Simulation summary

## Ti(CH$_3$)Cl adsorbed on the Al(CH$_3$)-precovered Al-terminated Al$_3$Ti(110) surface (5.7 Al(CH$_3$)/nm²), surface cell area 1.4 nm²
RPBE//rev-vdW-DF2 results
remark: the same calculation in rev-vdW-DF2 missed its lab check on clean surfaces; the layer has a lower arrangement that the search missed; the search may have missed a lower arrangement of the layer
formation energy relative to Ti(s), CH$_4$(g), HCl(g) and H$_2$(g): -0.41 eV
change in adsorbate binding energy from the clean surface (positive = weakened, negative = strengthened): 0.56 eV

## Si, substitutional iodine dopant, q = +2, 1 unpaired spin, defect density 1e20 cm⁻³, without phonon-carrier scattering
PBEsol (partly with r²SCAN force constants) + T-matrix and Boltzmann transport results
remark: the same calculation in r2SCAN missed its lab check on dopants that give free carriers; leaves out scattering by the defect's spin or reorientation; from a small supercell, whose images affect the defect strongly
average phonon-defect relaxation rate 1/τ at 1 THz, mass mismatch only: 0.50 ns⁻¹
average phonon-defect relaxation rate 1/τ at 1.5 THz, mass mismatch only: 3.9 ns⁻¹
average phonon-defect relaxation rate 1/τ at 2 THz, mass mismatch only: 29 ns⁻¹
average phonon-defect relaxation rate 1/τ at 3 THz, mass mismatch only: 140 ns⁻¹
average phonon-defect relaxation rate 1/τ at 4 THz, mass mismatch only: 53 ns⁻¹
average phonon-defect relaxation rate 1/τ at 6 THz, mass mismatch only: 51 ns⁻¹

## HfO$_2$:(Mg,Nb) in the polar Pca2₁ phase, on 3.12% and 6.25% of cation sites respectively, fully relaxed (zero stress), one Hf$_{29}$Nb$_2$MgO$_{64}$ SQS realization, single ferroelectric domain, Voigt axes 1 ∥ long lattice vector and 3 ∥ P counted from fluorite
HSE results
remark: not checked against measurements
e33: -1.35 C/m2
e31: -2.21 C/m2
e32: -1.52 C/m2
e15: -0.36 C/m2
e24: 0.56 C/m2

## amorphous In-Ga-Zn oxide (In:Ga:Zn = 1:2:1), Ga atom (bonded to 5 O; to 4 O without the defect; 3.60 Å from the defect) at an O vacancy holding two H (charge 0; as two H on metals; the missing O was bonded to 2 Ga and 1 Zn; nearest metals Ga at 1.7 Å, Zn at 2.6 Å, Ga at 2.6 Å, Ga at 3.1 Å and Ga at 3.1 Å)
r²SCAN results
remark: such values missed their lab check; a learned potential made the glass; includes a lasting rearrangement of the glass; the sign means little, as η is near 1
⁷¹Ga C_Q: -11.2 MHz
asymmetry parameter of the nuclear quadrupole interaction: 0.96

## KTaO$_3$ [Pm$\bar{3}$m], cubic perovskite, uniaxial tension along [111], lateral stresses relaxed
r²SCAN results
remark: run without spin, though a magnetic state lies lower at the highest stress; past the first instability in r2SCAN
transverse strain ε_[1$\bar{1}$0] under an applied tensile strain of 1%: -0.3 %
transverse strain ε_[1$\bar{1}$0] under an applied tensile strain of 2.5%: -0.7 %
transverse strain ε_[1$\bar{1}$0] under an applied tensile strain of 5%: -1.3 %
transverse strain ε_[1$\bar{1}$0] under an applied tensile strain of 7.5%: -2.0 %
transverse strain ε_[1$\bar{1}$0] under an applied tensile strain of 10%: -2.5 %
transverse strain ε_[1$\bar{1}$0] under an applied tensile strain of 12.5%: -3.1 %

## the reaction Rh(cyclo[CH2CH2CHCHCH2CHCHCH])(Cp)* → Rh(Cp)* + cyclo[CH2CH2CHCHCH2CHCHCH]* on Rh(211)
r²SCAN+rVV10//rev-vdW-DF2 results
remark: the same calculation in rev-vdW-DF2 missed its lab check; an adsorbate's ring lies on the surface, and has nearly left its metal; the slab's lower magnetic state isn't used
intrinsic activation energy of the surface step, from the adsorbed reactant: 0.21 eV

## monoclinic HfO$_2$ [P2$_1$/c], niobium-zirconium pair ($\mathrm{Nb_{Hf}}$–$\mathrm{Zr_{Hf}}$), charge 0, spin 1/2, about C1 symmetry, nucleus: Zr with 7 O at 2.04 to 2.27 Å, part of the defect, 3.92 Å from the atom with the most spin
DD-PBE0 on HSE06 geometries results
remark: not checked against measurements
quadrupolar coupling constant of ⁹¹Zr: -22.9 MHz

## clean GaN(10$\bar{1}$0), reacted HCOOH (split into CHO2 (on Ga) and H (on N)), at a coverage of 1.01/nm²
r²SCAN on r²SCAN+rVV10 geometries results
remark: other products may be lower
adsorbate-induced vacuum level shift relative to the adsorbate-free surface: -0.42 eV

## gas-phase dissociative electron attachment e⁻ + IrH(chd) → IrH⁻ + chd, chd: 1,3-cyclohexadiene
CCSD(T)//ωB97X-D3(BJ) results
remark: not checked against measurements; some of this molecule's thresholds have a large triples correction
thermodynamic energy threshold E$_{thr}$ at 0 K: 1.74 eV

## alpha-cristobalite SiO$_2$ (101) surface, single silanol coverage 4.9 /nm², reaction O-H* + Co(EtCp)2 → O-Co(EtCp)* + EtCpH (first ligand exchange), 1.63 nm² surface cell
HSE06-D3(BJ)//r²SCAN+rVV10 results
remark: r2SCAN+rVV10 missed its lab check on barriers; a spin crossing wasn't calculated; its electronic state is in doubt
forward reaction barrier from the adsorbed state: 1.28 eV
apparent activation energy (TS relative to the separated reactants): 0.32 eV
reverse reaction barrier relative to the adsorbed product state: 0.51 eV
effective energy barrier including the desorption step (largest climb from any state to any later state): 1.28 eV

## pristine α-Al$_2$O$_3$(0001), ordered monolayer of the carboxylic acid C12H24O2 (R-COOH → RCOO* + H*, R = undecyl, H* on a surface anion), coverage 2.56 molecules nm⁻², 1 per surface cell
BEEF-vdW on rev-vdW-DF2 geometries results
remark: this kind of calculation missed its lab check; such changes were mostly too negative
ΔΦ (vacuum level shift, no band bending): -0.86 eV

## HfO$_2$ in the tetragonal P42/nmc structure with Tb replacing 18.8% of the cations, charge-balanced by vacancies on 4.69% of the O sites, σ = 0, single SQS configuration, Hf$_{26}$Tb$_6$O$_{61}$
r²SCAN results
remark: not checked against measurements; the tetragonal cell is distorted, and is tetragonal only on average; nearer to cubic than to tetragonal; 4f levels left out
calculated band gap E$_g$ (counting any defect levels): 4.7 eV

## c-BN, gallium interstitial, most stable configuration on the diffusion path
GGA-PBEsol results
remark: a rival form or path lies close; not checked against measurements
lowest eigenvalue of the elastic dipole tensor in charge state +1, with the Fermi level at the VBM (positive for lattice expansion): 37.9 eV
elastic dipole tensor, middle principal component, q = +1, E$_F$ at VBM, positive if the defect expands the lattice: 42.2 eV
maximum eigenvalue of the elastic dipole tensor P$_{ij}$ for q = +1 and E$_F$ = E$_{VBM}$ (positive = expansive): 68.9 eV

## fluorinated rutile SnO$_2$(110) (9.3 F/nm²), reaction Sn* + 4 F* + 4 HNMe2(g) → Sn vacancy + Sn(NMe2)4(g) + 4 HF(g) at a top Sn atom (originally bonded to 5 O and 1 F), 1.29 nm² surface cell
rev-vdW-DF2//r²SCAN+rVV10 results
remark: r2SCAN+rVV10 missed its lab check on which materials etch; sensitive to the slab's thickness
ΔE$_{overall}$ per atom removed: 6.82 eV

## bilayer of HfSSe (S-Hf-Se from the bottom) sliding from AbC AbC to AbC BcA stacking, stacking sequence read from the bottom up, capital letters denote anions
optB86b-vdW results
remark: not checked against measurements
a (fixed at the monolayer value): 3.669 angstrom
change in the vacuum-to-vacuum electric potential difference, top minus bottom: -46.2 mV
2D ferroelectric polarization (half the magnitude of the out-of-plane dipole change per area on switching): 0.204 pC/m

## ordered In$_{0.125}$Al$_{0.875}$N [Cm], palladium interstitial, chemically ordered alloy
HSE results
remark: a lower state may be missing; a further charge may be stable; this method missed its lab check
lower end of the stable charge-state range: 0.00 e

## aqueous Mo-O scission with H$_2$SO$_4$ as the etching species (MoO$_2$(OH)-OMoO$_2$OH cluster for MoO$_3$), 3 additional explicit water molecules, 1 M preassociated etchant, incoming ligand binds to the metal first
ωB97M-V/SMD//B3LYP-D4 results
remark: this method missed its lab check; the metal has fewer neighbors than in many solids, so may react far more easily than its film; the metal may hold too few waters; ωB97M-V's barriers on metals are below measured ones; forms with a further bridge, which can be much lower, were left out
gas-phase electronic term ΔE‡_gas of the Gibbs energy of activation at 25 °C: 120.6 kJ/mol
continuum solvation component of the Gibbs free energy barrier at 25 °C: -77.7 kJ/mol
ZPE part of the Gibbs barrier (25 °C): -3.9 kJ/mol
thermal enthalpy term ΔH‡_therm of the Gibbs energy of activation at 25 °C: -1.5 kJ/mol
activation entropy term −TΔS‡ at 25 °C: 2.1 kJ/mol

## gas-phase reaction Mo((CH3)3CN)2(N(CH3)2)2 + SiH3OH → Mo((CH3)3CNH)((CH3)3CN)(N(CH3)2)2(OSiH3), second reactant: a molecular model of a lone silanol, in its smallest model; surface modeled: silica
ωB97X-D3(BJ) results
singlet TS entropy relative to isolated reactants (T = 298 K, p = 1 bar): -195.1 J/(mol K)
ZPE correction to the singlet barrier height measured from the isolated reactants: -2.5 kJ/mol

## the gas-phase dissociative electron attachment e⁻ + PMe2(OSiMe3) → PMe(OSiMe3)⁻ + CH3
CCSD(T)//ωB97X-D3(BJ) results
remark: not checked against measurements
thermodynamic energy threshold E$_{thr}$ at 0 K: 2.39 eV

## amorphous In-Ga oxide (In:Ga = 1:5), O atom (bonded to 1 In and 2 Ga; 3.08 Å from the defect) at an O vacancy (charge +2; the missing O was bonded to 4 Ga; nearest metals Ga at 2.1 Å, Ga at 2.3 Å, Ga at 2.4 Å, Ga at 2.7 Å and Ga at 3.1 Å)
HSE06 on r²SCAN geometries results
remark: such values missed their lab check; a learned potential made the glass; includes a lasting rearrangement of the glass
¹⁷O quadrupolar coupling constant C_Q: 5.30 MHz

## V_O in TiN(001)/m-HfO$_2$(010)/TiN(001) with 7.5 additional O/nm², N = 9.4×10¹³ cm⁻², m-HfO$_2$ site coordinated to 4 Hf, 4.5 Å from the electrode's outermost plane at interface 2
r²SCAN results
remark: one site in one model
Bader electrons gained by the electrode from the defect: 0.76
minimum Hf–Hf separation across the vacancy: 3.61 angstrom

## the gas-phase dissociative electron attachment e⁻ + Co(CO)2(NO)(PMe3) → Co(CO)2(PMe3) + NO⁻
ωB97M-V//ωB97X-D3(BJ) results
remark: not checked against measurements; spin-contaminated
thermodynamic energy threshold E$_{thr}$ at 0 K: 1.70 eV

## pristine Co(0001), ordered monolayer of the amine C10H6F17N (R-NH2 → RNH2*, R = 1H,1H,2H,2H-perfluorodecyl), coverage 2.72 molecules nm⁻², 1 per surface cell
r²SCAN+rVV10 on rev-vdW-DF2 geometries results
remark: this kind of calculation missed its lab check; such changes were mostly too negative
Φ$_{coated}$ − Φ$_{uncoated}$: -1.17 eV

## substitutional N on the O site near the interface of Al$_2$O$_3$ on GaN(0001), 1.1 Å from interface 1 into the amorphous Al$_2$O$_3$ layer, Ga-polar GaN(0001) in contact with a-Al$_2$O$_3$, site with 2 Al, 1 Ga nearest neighbours
HISS results
remark: one site in one model; includes a wider rearrangement of the stack; not converged with the cell's size; the same calculation in HSE06 missed its lab check
effective correlation energy U_eff at charge state +4: 0.80 eV